Computed values

With HSE06 on r²SCAN geometries, we obtain for an O atom (bonded to 3 In at 2.06 to 2.26 Å) in amorphous In-Ga-Zn-O (In:Ga:Zn = 3:2:1) (quenched, defect-free, sample ID 8) (remark: such values missed their lab check; a learned potential made the glass; the sign means little, as η is near 1) a nuclear quadrupole coupling constant C_Q of ¹⁷O of -5.39 MHz.
Calculations on an O atom (bonded to 1 In and 2 Ga; 3.03 Å from the defect) at an O vacancy holding one H (charge -1; as H on metal; the missing O was bonded to 1 In and 2 Ga; nearest metals Ga at 1.3 Å, Ga at 2.0 Å, In at 2.2 Å, Ga at 3.5 Å and Ga at 3.6 Å) in amorphous ternary oxide containing indium and gallium in a mole ratio of 1 to 5 with r2SCAN (remark: such values missed their lab check; a learned potential made the glass; metals trap two of the electrons, and in HSE06 such forms are almost never as stable as charge +1) yield a nuclear quadrupole coupling constant C_Q of ¹⁷O of 4.10 MHz and an EFG asymmetry parameter η of 0.83.
With LAK on r²SCAN geometries, we obtain for an O atom (bonded to 2 Ga and 1 Zn; 2.85 Å from the defect) at an O vacancy holding two H (charge 0; as two H on metals; the missing O was bonded to 2 Ga and 1 Zn; nearest metals Ga at 1.8 Å, Zn at 2.0 Å, Zn at 3.0 Å, Zn at 3.1 Å and Ga at 3.2 Å) in amorphous Ga-Zn oxide (Ga:Zn = 1:1) (remark: such values missed their lab check; a learned potential made the glass; includes a lasting rearrangement of the glass) a nuclear quadrupole coupling constant C_Q of ¹⁷O of 4.14 MHz.
Calculations on an O atom (bonded to 2 In and 2 Zn; to 1 In and 3 Zn without the defect; 3.24 Å from the defect) at an O vacancy with one H 3.7 Å away (charge -1; as H on metal; the missing O was bonded to 2 Ga and 1 Zn; the metals nearest to the vacant site are Zn at 1.4 Å, In at 1.9 Å, Zn at 2.3 Å, Ga at 3.0 Å and Zn at 3.3 Å) in amorphous In-Ga-Zn-O (In:Ga:Zn = 1:1:2) with LAK on r²SCAN geometries (remark: such values missed their lab check; a learned potential made the glass; metals trap two of the electrons, and in HSE06 such forms are almost never as stable as charge +1) yield a nuclear quadrupole coupling constant C_Q of ¹⁷O of 3.95 MHz.